DFT results

Ag2CdGeCl6 (R3) was studied in HSE06 hybrid DFT, where its theoretical smallest direct gap equals 3.90 eV and its theoretical fundamental gap including spin–orbit effects equals 3.62 eV.
Within r2SCAN meta-GGA, orthorhombic Sr3Ca2Au (Immm) is found to have a volume-normalised absorption cross-section of a small spherical particle in water over 400–700 nm of 77 μm²/μm³ and a volume-normalised absorption cross-section of a small spherical particle in water over 700–1350 nm of 6.6 μm²/μm³.
Within r2SCAN meta-GGA, Mn3NiPd4 (Fmmm) is found to have an incompressibility of 149 GPa.
monoclinic Ti2V2Mo3 (C2/m) was studied in r2SCAN meta-GGA, where its single-crystal elastic constant C11 equals 277 GPa, its single-crystal elastic constant C12 equals 116 GPa, its single-crystal elastic constant C13 equals 122 GPa, its single-crystal elastic constant C22 equals 301 GPa, its single-crystal elastic constant C23 equals 104 GPa and its single-crystal elastic constant C33 equals 243 GPa.
Within r2SCAN meta-GGA, tetragonal CaCu9Al4 (I4/mcm) is found to have a nearest-neighbour Cu–Cu distance of 2.46 angstrom, a first-neighbor distance r(Cu–Al) of 2.47 angstrom and a first-neighbor distance r(Ca–Al) of 3.37 angstrom.
monoclinic Rh2VTe6 (C2/m) was studied in r2SCAN+rVV10, where its first-neighbor distance r(Rh–Te) equals 2.63 angstrom and its first-neighbor distance r(V–Te) equals 2.70 angstrom.
tetragonal Zr4In2N (I41/amd) was studied in r2SCAN meta-GGA, where its per-atom electron population of the occupied Zr(4d) states equals 2.9, its centre of gravity of the occupied Zr 4d states with respect to the Fermi energy equals -1.98 eV, its per-atom electron population of the occupied In(5s) states equals 1.1, its centre of gravity of the occupied In 5s states with respect to the Fermi energy equals -6.20 eV, its per-atom electron population of the occupied In(5p) states equals 2.3 and its centre of gravity of the occupied In 5p states with respect to the Fermi energy equals -2.40 eV.
monoclinic NaPbBiO3 (P21/m) was studied in r2SCAN+rVV10, where its formation energy per atom equals -1.4 eV atom⁻¹.
Within r2SCAN+rVV10, monoclinic Au2ZrTe3 (C2/m) is found to have a single-crystal elastic constant C46 of 1.1 GPa.
Within r2SCAN meta-GGA, orthorhombic VCr14Mn (Cmmm) is found to have a formation energy per atom of 0.0 eV atom⁻¹.
Within r2SCAN shifted to the HSE06 gap+SOC, triclinic Cs3Pb2P7O21 (P-1) is found to have a long-wavelength refractive index of 1.66, an ion-clamped dielectric constant of 2.75, a 589 nm refractive index of 1.68, a long-wavelength refractive-index anisotropy of 0.015, a birefringence (λ = 589 nm) of 0.016 and an Abbe number V_d of 49.
Within r2SCAN meta-GGA, rhombohedral Y2NS (R3m) is found to have an electric field gradient (EFG) V_zz at nitrogen nuclei of -0.09 ×10²¹ V/m², an asymmetry parameter of the electric field gradient at N of 0.00, a N quadrupolar coupling constant C_Q (absolute value) of 0.047 MHz, a highest-frequency N NQR line of 0.035 MHz, an electric field gradient (EFG) V_zz at sulfur nuclei of 2.02 ×10²¹ V/m² and an asymmetry parameter of the electric field gradient at S of 0.00.